Calculated properties

When a single adatom of Hf on a one-layer-thick WSe₂ sheet is calculated with r²SCAN+rVV10, the shortest distance to an Se atom at the transition state of the lowest-barrier hop is 2.81 Å, the Δz from the clean surface's topmost atom, at the saddle point of the hop with the lowest activation energy is 2.17 Å, the Bader charge at the transition state for the most favourable hop is 0.60 e and the adatom local spin magnetic moment, magnitude, by Hirshfeld analysis at the saddle of the minimum-barrier hop is 1.49 μ_B.

We ran PBEsol on HSE06 geometries on a platinum-on-gallium substitution in GaAs (charge +1, spin 1, about Cs symmetry, nucleus: As with 4 Ga at 2.45 to 2.46 Å, 6.2 Å from the atom with the most spin, mean of 2 alike, the lower in isotropic coupling's size of 2 such) (remark: the ground state is unsure; sensitive to the k-mesh) and found that its ⁷⁵As nuclear quadrupole coupling constant is 7.00 MHz and its Voronoi spin population of the atom is 0.037 electrons.

When the aqueous Si-O bond cleavage by the HF + H₃O⁺ pair in the silylated oxide or low-k film cluster model Si(CH₂Cl)(CH₃)₂-OSiH₃ (extra explicit H2O: 3, etchant: 1 mol/L, preassociated, pathway: direct, no adduct) is calculated with r²SCAN-D4/SMD//B3LYP-D4 (remark: this method missed its lab check), the complexation free energy at 25 °C (reactant complex minus separated reactants) is 31.1 kJ/mol, the Gibbs free energy of the transition state (Si–F formation, Si–O cleavage, 3 H transfers) relative to the separated reactants at 25 °C is 81.2 kJ/mol and the Gibbs free energy of the product complex relative to the separated reactants at 25 °C is 22.8 kJ/mol.

We ran HSE06 hybrid DFT on a copper-on-aluminum substitution in AlSb (remark: this method missed its lab check on levels) and found that its zero-phonon transition energy for electron capture by the q = -1 defect is 1.11 eV, its Franck–Condon relaxation energy on electron trapping by the -1 charge state is 0.13 eV, its avg. phonon energy (e⁻ capture at q = -1) is 31 meV, its lower bound on the electron–phonon coupling strength (Huang–Rhys S) for electron capture at defect charge -1 is 4.0, its classical barrier height Eb for radiationless electron capture at defect charge -1 is 1.94 eV and its PL band maximum ħω_max for radiative capture of a CBM electron in charge state -1 is 0.99 eV.

We ran HSE06 on r²SCAN geometries on an O atom (bonded to 1 Ga and 2 Zn; 2.76 Å from the defect) at an O vacancy holding two H (charge +2; as one H on metal and a hydroxyl; the missing O was bonded to 2 Ga and 2 Zn; nearest metals Ga at 1.7 Å, Ga at 2.3 Å, Zn at 2.4 Å, Zn at 2.5 Å and Ga at 3.5 Å) in amorphous Ga-Zn-O with Ga:Zn = 2:1 (remark: such values missed their lab check; a learned potential made the glass) and found that its ¹⁷O quadrupole coupling C_Q (eQV_zz/h) is -4.74 MHz.

When helium in an interstitial position in RuO₂ in P4₂/mnm (ground-state configuration, 6 O and 2 Ru around He, gaseous He as reservoir) is calculated with PBEsol on rescaled r²SCAN geometries (remark: not checked against measurements; run without spin, though r2SCAN would give the crystal moments), the solution energy without ZPE correction is 2.09 eV and the zero-point-corrected dissolution energy (zero-point term from r²SCAN) is 2.20 eV.

We ran ωB97M-V/C-PCM//B3LYP-D4 on the reaction Si(OH)F₂-OSiH₃ + CH3COOH (aq, Si-O cleavage, SiO₂ cluster model) (3 additional explicit water molecules, 1 M etchant, associative mechanism) (remark: this method missed its lab check) and found that its ΔG of the adduct intermediate with respect to the separate reactants at 25 °C is 41.6 kJ/mol and its Gibbs free energy of the product complex relative to the separated reactants at 25 °C is 50.4 kJ/mol.

We ran r²SCAN+rVV10 on Sb_6 on clean rutile TiO₂(110) (no reaction with the surface) (remark: this method missed its lab check; depends on the slab's thickness) and found that its E(heaped or upright) − E(flat-lying) is -0.91 eV.

When Ce on Ga's site in ZnInGaO4 in R3m (ordered model, charge +1, no free-carrier scattering, averaged over directions) is calculated with HSE06 (partly with r²SCAN force constants) + T-matrix and Boltzmann transport (remark: the same calculation in r2SCAN missed its lab check on dopants that give free carriers; the defect's scattering is probably a little low; the real, disordered material conducts heat much less well), the phonon thermal conductivity at 300 K and a defect density of 1 × 10¹⁷ cm⁻³ is 24.6 W m-1 K-1, the phonon thermal conductivity at 300 K and a defect density of 1 × 10¹⁸ cm⁻³ is 24.5 W m-1 K-1, the lattice thermal conductivity at 300 K for a defect concentration of 1 × 10¹⁹ cm⁻³ is 23.7 W m-1 K-1, the lattice heat conductivity for 1 × 10²⁰ defects per cubic centimetre at 300 K is 19.6 W m-1 K-1 and the κ_lat(300 K) at a defect concentration of 1×10²¹ cm⁻³ is 11.7 W m-1 K-1.

When the reaction Sn* + THF(g) → Sn(THF)* at a top Sn atom (originally bonded to 5 O and 1 F) on rutile-structured SnO₂(110) after surface fluorination to 9.3 F/nm² (cell area 1.29 nm²) is calculated with ωB97M-V//r²SCAN+rVV10 (remark: not checked against measurements; a state may be metastable; sensitive to the slab's thickness), the reaction energy of the ligand's uptake is 0.61 eV.

We ran r2SCAN meta-GGA on a Ga atom (bonded to 4 O; 3.20 Å from the defect) at an O vacancy with one H 2.2 Å away (charge -1; as H on metal; the missing O was bonded to 1 In and 3 Zn; the metals nearest to the vacant site are Zn at 1.5 Å, In at 1.9 Å, Zn at 2.4 Å, Zn at 2.5 Å and Zn at 3.7 Å) in amorphous phase of In-Ga-Zn-O with 2:1:2 cation stoichiometry (remark: such values missed their lab check; a learned potential made the glass; metals trap two of the electrons, and in HSE06 such forms are almost never as stable as charge +1; the sign means little, as η is near 1) and found that its ⁷¹Ga quadrupolar coupling constant C_Q is 18.4 MHz and its electric field gradient asymmetry parameter is 0.95.

When H₂* dissociation to 2 H* on Mo(321) pre-covered with 7.2 Cl atoms/nm² (A = 1.11 nm²) is calculated with rev-vdW-DF2 (remark: this method missed its lab check on clean surfaces' barriers), the forward barrier Ea,fwd, referenced to the adsorbed reactant is 0.08 eV, the reverse barrier height, Eb,rev, from products at infinite separation on the surface is 1.06 eV, the transition-state energy referenced to the vapor-phase reactant is -0.15 eV and the ΔEa,app (covered − clean), with gas-phase reference states is 0.25 eV.

When Pt on Si's site in 3C-SiC in F-43m (net spin 2 μB at charge 0 and 3 μB at charge -1) is calculated with HSE06 hybrid DFT (remark: the spin is unsure; such values missed their lab check), the Franck–Condon shift dFC in charge state 0, from the geometry of charge state -1 is 0.29 eV, the Huang–Rhys factor in charge state 0, starting from the geometry of charge state -1 is 4.4, the effective phonon frequency ħΩ for charge state 0 in the 0/-1 configuration coordinate diagram is 55 meV, the Franck–Condon shift dFC in charge state -1, from the geometry of charge state 0 is 0.30 eV, the Huang–Rhys factor in charge state -1, starting from the geometry of charge state 0 is 4.5 and the effective phonon frequency ħΩ for charge state -1 in the 0/-1 configuration coordinate diagram is 58 meV.

We ran PBEsol ΔSCF on r²SCAN+rVV10 geometries on an F atom (bonded to Ga and In of the surface) of reacted ClF3 (split into Cl (on As and In), F (on Ga), F (on In) and F (on Ga and In)) on In₀.₅Ga₀.₅As(110) (clean surface) (at a coverage of 0.69/nm²) (remark: its lab check passed, but had no case like this; the alloy is an ordered stand-in; other products may be lower) and found that its F 1s binding energy (referenced to the vacuum level of the adsorbate-free surface, calibrated to one measured line) is 688.88 eV.

When P-3m1 HfS₂ doped with 6.2×10^20 cm^-3 N on S sites (2.08% substitution) (bulk layered compound, periodic impurities in the neutral charge state, lattice vectors from r2SCAN+rVV10 before doping, SOC off) is calculated with LAK on r²SCAN+rVV10 geometries (remark: not checked against measurements), the distance of the Fermi level below the top of the valence band when as many holes are added to the undoped host's rigid bands is 0.127 eV and the electronic density of states at EF from the undoped band structure, held rigid with the same number of valence band holes is 5.1e+21 per eV per cm³.

When an oxygen monovacancy next to a tungsten-on-hafnium substitution in HfZrO₄ in Pc (polar orthorhombic phase, Hf and Zr in alternate (001) planes, charge +3, spin 1/2, on the O site with 2 Hf and 2 Zr at a mean 2.19 Å, about C1 symmetry, nucleus: O with 1 W at 1.81 Å, 1 Hf at 2.38 Å and 1 Zr at 2.40 Å, 1.81 Å from the atom with the most spin) is calculated with r²SCAN on HSE06 geometries (remark: in a test radical the isotropic part was over 25% off the all-electron value), the ¹⁷O hyperfine coupling (Axx + Ayy + Azz)/3 is 3.09 MHz and the ¹⁷O dipolar hyperfine coupling T (A∥ = a_iso + 2T) is -1.99 MHz.

We ran r²SCAN+rVV10 on the reaction Si-H* + Zr(MeCp)2Me(OMe) → Si-Zr(MeCp)2(OMe)* + CH4 (ligand exchange on a hydrogen-ended surface) on Si(100)-(2×1), with one H on each dimer atom (1.18 nm² cell) (remark: crowded by its periodic images) and found that its out-of-plane dipole moment change per cell from the starting surface to the transition state (outward positive) is 0.72 e Å, its Hirshfeld charge on the reacting Si atom in the transition state is 0.00 e, its Hirshfeld charge on the reacting H atom in the transition state is -0.05 e, its Hirshfeld charge on the reacting Zr atom in the transition state is 0.89 e and its Hirshfeld charge on the reacting C atom in the transition state is -0.22 e.

We ran r²SCAN+rVV10 on a shorted metal-ferroelectric-metal structure of Pca2_1 Hf₀.₅Zr₀.₅O₂(001) with O-terminated RuO₂(100) as top and bottom electrodes (6 cation planes thick, ordered alloy, rutile RuO2 strained to fit the film, abrupt single-domain model, polarization counted from cubic fluorite, polarity named as it started) (remark: not checked against measurements) and found that its mean out-of-plane polar cation–anion off-centring in the bulk material is 0.29 Å.

We ran HISS on a niobium-on-magnesium substitution in MgO (M_tot = 1 μ_B at q = +2, M_tot = 2 μ_B at q = +1) (remark: the carrier changes its orbital on the way; from an extrapolated curve; such barriers missed their lab check, and real ones can be far lower) and found that its classical barrier to electron trapping by the defect in charge state +2, from configuration-coordinate curves is 1.01 eV and its classical barrier for hole capture at charge state +1 (configuration-coordinate diagram) is 1.44 eV.

When I at a vacancy trap on the N sublattice of TaN in P6̄2m (I with 5 Ta and 6 N neighbors, incl. vacancy formation, μ_I from HI with H₂ released, μ_N from pure N) is calculated with r²SCAN+rVV10 on rescaled r²SCAN geometries (remark: not checked against measurements; the small cell strains the trapped impurity, raising its energy), the solution energy without ZPE correction is 13.02 eV and the zero-point-corrected dissolution energy (zero-point term from r²SCAN) is 13.06 eV.

We ran rev-vdW-DF2 on the surface step Si₃H₈* → SiH₃SiH₂SiH₂* + H* on the Ni termination of δ-Ni₂Si(100) (cell axes b < a < c) covered beforehand with 2.9 CH₂CHCH₂ per nm² (A = 1.05 nm²) (remark: this method missed its lab check on clean surfaces' barriers; the layer rearranges into a higher form than its reference, and a lower one may exist) and found that its transition-state energy referenced to the vapor-phase reactant is -1.78 eV and its ΔEa,app (covered − clean), with gas-phase reference states is 1.69 eV.

When the reaction 1/2 [CoCl2]2(g) + 2 SiH(CH3)3(g) → Co(s) + 2 SiCl(CH3)3(g) + H2(g) is calculated with ωB97M(2) with measured sublimation enthalpies (remark: the same calculation in ωB97M-V missed its lab check), the enthalpy of reaction at 298 K is -2.23 eV.

We ran HISS on a vacancy of Hf next to a vacancy of O in monoclinic HfO2 in P21/c (on the O site with 3 Hf neighbours at a mean 2.08 Å, net spin 0 μB at charge -2 and 1 μB at charge -3, in a metastable form at charge -3) (remark: such values missed their lab check) and found that its vertical optical transition energy for electron ionization at q = -3 is 2.23 eV.

When a potassium-on-hafnium substitution in HfB₂ in P6/mmm (chemical-potential range limited by precipitation of the pure elements or by vacancies forming spontaneously, without other compounds as competing phases) is calculated with r2SCAN meta-GGA (remark: not checked against measurements; may not be converged with the cell's size), the heat of solution of bulk potassium at the Hf-rich limit is 7.26 eV and the heat of solution of bulk potassium at the B-rich limit is 4.05 eV.

When near-interface V_O, amorphous HfO₂ on 1L WS₂ (6.1 Å from interface 2 in a-HfO₂, coordinated by 3 Hf) is calculated with r²SCAN+rVV10 (remark: one site in one model; one charge is only metastable; the same calculation in HSE06 missed its lab check), the Et − EV (+1/0, ML WS₂) is 2.38 eV.

When a C atom (in C2H5O; bonded to 3 H and C) of reacted EtOH (split into C2H5O (on Ti) and H (on Ti)) on clean Ti(0001) surface (at a coverage of 0.84/nm²) is calculated with r²SCAN ΔSCF on r²SCAN+rVV10 geometries (remark: its lab check passed, but had no case like this; other products may be lower), the C 1s core-level binding energy (CLBE, Fermi-level reference, aligned to one measured peak) is 285.20 eV.

We ran GGA-PBEsol on diffusion of the pair of substitutional Sn and a vacancy on Ni sites along the (110) twin boundary in MnP-type NiSi (remark: not checked against measurements; the defect's lowest form includes an antisite, and might come apart; a path might leave an antisite behind) and found that its ΔEm ([001]) is 2.34 eV, its ΔEm ([11̄0]) is 2.34 eV, its excess migration barrier over bulk for the easiest direction is -0.11 eV and its migration barrier in the easiest direction minus the bulk's, plus the segregation energy is -1.19 eV.

When the reaction Ru(dmbd)(CO)2* → Ru(dmbd)(CO)* + CO* on Ru(10-15) (dmbd: 2,3-dimethylbutadiene) is calculated with RPBE//rev-vdW-DF2 (remark: a bond is so stretched that an adsorbate may be little more than its pieces; the path may not begin at the reactant's pose; no saddle, as the path falls straight to the products; the top lies below the separated reactants or products), the peak energy of the proposed reaction pathway with respect to the adsorbed reactant is -0.14 eV.

We ran PBE0-D4//rev-vdW-DF2 on solid Mn(C5H5)(C3F4)(CO)2 (C3F4 has SMILES FC(F)=C=C(F)F) (molecular solid, P1̄, 2 f.u. per primitive cell) (remark: the same calculation in rev-vdW-DF2 missed its lab check on differences between like compounds) and found that its electronic sublimation energy (no vibrational corrections) is 82.6 kJ/mol, its sublimation enthalpy ΔH_sub at 298 K is 77.2 kJ/mol and its D4 contribution to ΔE_sub (static) is 80.7 kJ/mol.

We ran HSE06 ΔSCF on r²SCAN geometries on a Zn atom (neighbours O at 1.98, 2.00, 2.17 and 2.18 Å; H at 1.67 Å; nearest metal Zn at 2.64 Å; 1.67 Å from the defect) at an O vacancy with one H 2.6 Å away (charge -1; as H on metal; the missing O was bonded to 3 In and 1 Zn; the metals nearest to the vacant site are In at 1.8 Å, Zn at 2.3 Å, In at 2.3 Å, In at 2.6 Å and Zn at 2.8 Å) in amorphous phase of In-Ga-Zn-O with 2:1:3 cation stoichiometry (remark: not checked against measurements; a learned potential made the glass; it may ionize in a larger cell; metals trap two of the electrons, and in HSE06 such forms are almost never as stable as charge +1; without the cell's charged background, about 0.2 eV higher per unit of positive charge) and found that its EB(Zn 2p) − ⟨EB(Zn 2p, defect-free film)⟩ is -0.13 eV.

We ran binary-encounter-Bethe (BEB) theory on G0W0 levels//ωB97X-D3(BJ) on gaseous TeOF4 (name: tetrafluorooxotellurium) (remark: this method missed its lab check) and found that its total electron ionization (EI) cross-section maximum is 9.31 Å².

When interstitial H (charge 0; as H on metal; nearest metals Zn at 1.7 Å, In at 2.0 Å, Zn at 2.7 Å, In at 2.8 Å and Zn at 3.2 Å) in amorphous phase of In-Ga-Zn-O with 1:1:4 cation stoichiometry is calculated with HSE06 hybrid DFT (remark: not checked against measurements; a learned potential made the glass; the structure isn't a minimum in HSE06), the energy relative to the mean of the two neighbouring charge states, positive if this form is never stable, counting only the hydride at -1 is 2.39 eV.